Computed values

Cu$_{5}$O$_{2}$(PO$_{4}$)$_{2}$ (P-1, no. 2) by r2SCAN+U -> computed E$_{gap}$ 1.8 eV
La$_{8}$Ge$_{5}$Te (I-4, no. 82) by r2SCAN meta-GGA -> crystal density 6.35 g cm⁻³, energy above the convex hull of competing phases 19 meV atom⁻¹, atomisation energy per atom 4.86 eV per atom, total DOS at the Fermi energy 0.96 per eV per atom
ordered MgGeAs$_{1.5}$P$_{0.5}$ (C2, no. 5) by r2SCAN meta-GGA -> computed E$_{gap}$ 1.5 eV
(10-12)-oriented EuZnSi surface (P6$_{3}$/mmc, no. 194) by r2SCAN meta-GGA -> γ$_{surf}$ 1.0 J m-2
eta-W$_{3}$Co$_{3}$N, double counting: fixed, kelvin: 600 by r2SCAN+DMFT at 600 K with a fixed double counting, paramagnetic -> paramagnetic DMFT band gap 0.0 eV, mass enhancement m*/m from DFT+DMFT 1.34
NbNi$_{4}$As$_{2}$ (P4$_{2}$/mnm, no. 136) by PBEsol+DMFT at 600 K with a fixed double counting, paramagnetic -> paramagnetic DMFT band gap 0.0 eV, mass enhancement m*/m from DFT+DMFT 1.36, γ$_{DMFT}$ per f.u. 17.5 mJ/(mol K²), largest single-axis instantaneous local moment from dynamical mean-field theory 1.77 μB, maximum persistent local magnetic moment along one axis in the paramagnetic state (DMFT) 0.17 μB
SrICl (Pnma) by r2SCAN+rVV10 -> rigidity modulus 7 GPa, Young modulus 19 GPa
Ca$_{4}$N$_{2}$BrF (Pm, no. 6) by HSE06 hybrid DFT -> computed E$_{gap}$ 2.8 eV